Computed values

crystal  space group  functional  remark  electron band mass [m0]
Ge3Se2Te  P21/m  BEEF-vdW  doubtful  0.24
monoclinic AgInGa4Te3SSe4  Cm  DFT (r2SCAN)  -  0.15
BeOsGe  I4mm  DFT (LDA)  -  0.47
trigonal Pb5SnS4Se2  P-3m1  DFT (r2SCAN)  doubtful  0.16
monoclinic Sb2Te2O7  C2/m  DFT (r2SCAN)  doubtful  1.24
hexagonal KLaSe2  P63/mmc  DFT-PBEsol  -  0.66
tetragonal Zr2GeSnO8  I-4  DFT-PBEsol  -  0.59
rhombohedral Mg2LaTaO6  R-3  hybrid DFT (HSE06)  doubtful  1.04